Computed values

When Mg3SeS2 (Cc) is calculated with HSE06 hybrid DFT, the κ_lat (a axis, 300 K, HSE06 BTE) is 13.81 W m-1 K-1, the κ_ph,b (300 K, HSE06 BTE) is 11.68 W m-1 K-1, the κ_L,c (300 K, BTE, HSE06) is 13.87 W m-1 K-1, the MFP below which phonons contribute 50% of κ_lat at 300 K (HSE06, BTE) is 101.4 nm, the orientation-averaged phonon thermal conductivity at 300 K excluding phonon-isotope scattering (BTE with the HSE06 hybrid functional) is 13.58 W m-1 K-1 and the HSE06 four-phonon scattering fraction for heat-carrying modes at 300 K is 8.4 %.
We ran HSE06 hybrid DFT on Gd2ZnTiO6 (P21/c) (remark: without scattering by spins) and found that its κ_lat (a axis, 300 K, HSE06 BTE) is 3.46 W m-1 K-1, its κ_ph,b (300 K, HSE06 BTE) is 3.08 W m-1 K-1, its κ_L,c (300 K, BTE, HSE06) is 3.36 W m-1 K-1, its orientation-averaged phonon thermal conductivity at 300 K excluding phonon-isotope scattering (BTE with the HSE06 hybrid functional) is 3.37 W m-1 K-1 and its largest eigenvalue of the κ_l tensor at 300 K (HSE06 + BTE) is 3.62 W m-1 K-1.
We ran HSE06 hybrid DFT on orthorhombic lanthanum scandate and found that its κ_lat (a axis, 300 K, HSE06 BTE) is 4.57 W m-1 K-1, its κ_ph,b (300 K, HSE06 BTE) is 5.08 W m-1 K-1, its κ_L,c (300 K, BTE, HSE06) is 5.40 W m-1 K-1, its MFP below which phonons contribute 50% of κ_lat at 300 K (HSE06, BTE) is 68.6 nm, its orientation-averaged phonon thermal conductivity at 300 K excluding phonon-isotope scattering (BTE with the HSE06 hybrid functional) is 5.03 W m-1 K-1 and its HSE06-BTE ratio of four-phonon to total scattering for heat-conducting modes at T = 300 K is 8.8 %.
We ran HSE06 hybrid DFT on CuGeON (Pmc21) and found that its κ_lat (a axis, 300 K, HSE06 BTE) is 32.42 W m-1 K-1, its κ_ph,b (300 K, HSE06 BTE) is 24.96 W m-1 K-1, its κ_L,c (300 K, BTE, HSE06) is 27.85 W m-1 K-1, its MFP below which phonons contribute 50% of κ_lat at 300 K (HSE06, BTE) is 97.2 nm, its orientation-averaged phonon thermal conductivity at 300 K excluding phonon-isotope scattering (BTE with the HSE06 hybrid functional) is 29.77 W m-1 K-1 and its HSE06-BTE ratio of four-phonon to total scattering for heat-conducting modes at T = 300 K is 11.2 %.
We ran HSE06 hybrid DFT on SnY₂Se (I4₁/amd, tetragonal) (remark: without scattering by electrons; metallic, and in good metals electrons carry most of the heat; the lattice part leaves out scattering by electrons, so may be too high) and found that its κ_lat (a axis, 300 K, HSE06 BTE) is 13.01 W m-1 K-1, its κ_ph,b (300 K, HSE06 BTE) is 13.01 W m-1 K-1, its κ_L,c (300 K, BTE, HSE06) is 7.42 W m-1 K-1, its orientation-averaged phonon thermal conductivity at 300 K excluding phonon-isotope scattering (BTE with the HSE06 hybrid functional) is 11.52 W m-1 K-1 and its largest eigenvalue of the κ_l tensor at 300 K (HSE06 + BTE) is 13.01 W m-1 K-1.
When SnZn₂SiN₄ (Pmn2₁, orthorhombic) is calculated with HSE06 hybrid DFT, the κ_lat (a axis, 300 K, HSE06 BTE) is 41.99 W m-1 K-1, the κ_ph,b (300 K, HSE06 BTE) is 34.55 W m-1 K-1, the κ_L,c (300 K, BTE, HSE06) is 43.20 W m-1 K-1, the MFP below which phonons contribute 50% of κ_lat at 300 K (HSE06, BTE) is 398.6 nm, the orientation-averaged phonon thermal conductivity at 300 K excluding phonon-isotope scattering (BTE with the HSE06 hybrid functional) is 43.34 W m-1 K-1 and the HSE06-BTE ratio of four-phonon to total scattering for heat-conducting modes at T = 300 K is 3.6 %.
When CaCl2-type platinum dioxide is calculated with HSE06 hybrid DFT, the κ_lat (a axis, 300 K, HSE06 BTE) is 62.41 W m-1 K-1, the κ_ph,b (300 K, HSE06 BTE) is 62.89 W m-1 K-1, the κ_L,c (300 K, BTE, HSE06) is 116.75 W m-1 K-1, the MFP below which phonons contribute 50% of κ_lat at 300 K (HSE06, BTE) is 104.3 nm, the orientation-averaged phonon thermal conductivity at 300 K excluding phonon-isotope scattering (BTE with the HSE06 hybrid functional) is 82.38 W m-1 K-1 and the HSE06-BTE ratio of four-phonon to total scattering for heat-conducting modes at T = 300 K is 5.6 %.
When Ca₂Si₅N₈ (Cc, monoclinic) is calculated with HSE06 hybrid DFT, the κ_lat (a axis, 300 K, HSE06 BTE) is 6.77 W m-1 K-1, the κ_ph,b (300 K, HSE06 BTE) is 4.40 W m-1 K-1, the κ_L,c (300 K, BTE, HSE06) is 7.15 W m-1 K-1, the MFP below which phonons contribute 50% of κ_lat at 300 K (HSE06, BTE) is 63.2 nm, the orientation-averaged phonon thermal conductivity at 300 K excluding phonon-isotope scattering (BTE with the HSE06 hybrid functional) is 6.10 W m-1 K-1 and the HSE06-BTE ratio of four-phonon to total scattering for heat-conducting modes at T = 300 K is 9.8 %.
When SnHgRb₂Te₄ (I4̄2m, tetragonal) is calculated with HSE06 hybrid DFT, the κ_lat (a axis, 300 K, HSE06 BTE) is 0.31 W m-1 K-1, the κ_ph,b (300 K, HSE06 BTE) is 0.31 W m-1 K-1, the κ_L,c (300 K, BTE, HSE06) is 0.89 W m-1 K-1, the MFP below which phonons contribute 50% of κ_lat at 300 K (HSE06, BTE) is 11.4 nm, the orientation-averaged phonon thermal conductivity at 300 K excluding phonon-isotope scattering (BTE with the HSE06 hybrid functional) is 0.51 W m-1 K-1 and the HSE06-BTE ratio of four-phonon to total scattering for heat-conducting modes at T = 300 K is 14.8 %.
We ran HSE06 hybrid DFT on Cd₂Si₂As₃P (C2, monoclinic) and found that its κ_lat (a axis, 300 K, HSE06 BTE) is 8.49 W m-1 K-1, its κ_ph,b (300 K, HSE06 BTE) is 9.09 W m-1 K-1, its κ_L,c (300 K, BTE, HSE06) is 9.83 W m-1 K-1, its MFP below which phonons contribute 50% of κ_lat at 300 K (HSE06, BTE) is 333.6 nm, its orientation-averaged phonon thermal conductivity at 300 K excluding phonon-isotope scattering (BTE with the HSE06 hybrid functional) is 9.32 W m-1 K-1 and its HSE06-BTE ratio of four-phonon to total scattering for heat-conducting modes at T = 300 K is 13.1 %.
When RbGeB₃O₇ (Pna2₁, orthorhombic) is calculated with HSE06 hybrid DFT, the κ_lat (a axis, 300 K, HSE06 BTE) is 1.38 W m-1 K-1, the κ_ph,b (300 K, HSE06 BTE) is 1.03 W m-1 K-1, the κ_L,c (300 K, BTE, HSE06) is 1.50 W m-1 K-1, the MFP below which phonons contribute 50% of κ_lat at 300 K (HSE06, BTE) is 20.5 nm, the orientation-averaged phonon thermal conductivity at 300 K excluding phonon-isotope scattering (BTE with the HSE06 hybrid functional) is 1.33 W m-1 K-1 and the HSE06-BTE ratio of four-phonon to total scattering for heat-conducting modes at T = 300 K is 19.4 %.
We ran HSE06 hybrid DFT on GaY₃O₆ (Cmc2₁, orthorhombic) and found that its κ_lat (a axis, 300 K, HSE06 BTE) is 4.64 W m-1 K-1, its κ_ph,b (300 K, HSE06 BTE) is 3.51 W m-1 K-1, its κ_L,c (300 K, BTE, HSE06) is 6.24 W m-1 K-1, its MFP below which phonons contribute 50% of κ_lat at 300 K (HSE06, BTE) is 36.3 nm, its orientation-averaged phonon thermal conductivity at 300 K excluding phonon-isotope scattering (BTE with the HSE06 hybrid functional) is 4.80 W m-1 K-1 and its HSE06-BTE ratio of four-phonon to total scattering for heat-conducting modes at T = 300 K is 5.6 %.
When AlZn₂AgS₄ (I4̄2m, tetragonal) is calculated with HSE06 hybrid DFT, the κ_lat (a axis, 300 K, HSE06 BTE) is 5.61 W m-1 K-1, the κ_ph,b (300 K, HSE06 BTE) is 5.61 W m-1 K-1, the κ_L,c (300 K, BTE, HSE06) is 4.12 W m-1 K-1, the MFP below which phonons contribute 50% of κ_lat at 300 K (HSE06, BTE) is 156.9 nm, the orientation-averaged phonon thermal conductivity at 300 K excluding phonon-isotope scattering (BTE with the HSE06 hybrid functional) is 5.21 W m-1 K-1 and the HSE06-BTE ratio of four-phonon to total scattering for heat-conducting modes at T = 300 K is 21.5 %.
We ran HSE06 hybrid DFT on NiCu₂SiO₅ (C2/m, monoclinic) (remark: without scattering by spins) and found that its κ_lat (a axis, 300 K, HSE06 BTE) is 5.27 W m-1 K-1, its κ_ph,b (300 K, HSE06 BTE) is 4.29 W m-1 K-1, its κ_L,c (300 K, BTE, HSE06) is 7.07 W m-1 K-1, its orientation-averaged phonon thermal conductivity at 300 K excluding phonon-isotope scattering (BTE with the HSE06 hybrid functional) is 4.96 W m-1 K-1 and its largest eigenvalue of the κ_l tensor at 300 K (HSE06 + BTE) is 7.42 W m-1 K-1.
When wolframite-type scandium niobate (P2/c, monoclinic) is calculated with HSE06 hybrid DFT, the κ_lat (a axis, 300 K, HSE06 BTE) is 8.79 W m-1 K-1, the κ_ph,b (300 K, HSE06 BTE) is 5.90 W m-1 K-1, the κ_L,c (300 K, BTE, HSE06) is 10.82 W m-1 K-1, the MFP below which phonons contribute 50% of κ_lat at 300 K (HSE06, BTE) is 24.1 nm, the orientation-averaged phonon thermal conductivity at 300 K excluding phonon-isotope scattering (BTE with the HSE06 hybrid functional) is 8.51 W m-1 K-1 and the HSE06-BTE ratio of four-phonon to total scattering for heat-conducting modes at T = 300 K is 3.8 %.
When ZnSO₄ (zinc sulphate) (Cmcm, orthorhombic) is calculated with HSE06 hybrid DFT, the κ_lat (a axis, 300 K, HSE06 BTE) is 2.19 W m-1 K-1, the κ_ph,b (300 K, HSE06 BTE) is 1.80 W m-1 K-1, the κ_L,c (300 K, BTE, HSE06) is 1.57 W m-1 K-1, the MFP below which phonons contribute 50% of κ_lat at 300 K (HSE06, BTE) is 3.9 nm, the orientation-averaged phonon thermal conductivity at 300 K excluding phonon-isotope scattering (BTE with the HSE06 hybrid functional) is 1.87 W m-1 K-1 and the HSE06-BTE ratio of four-phonon to total scattering for heat-conducting modes at T = 300 K is 21.1 %.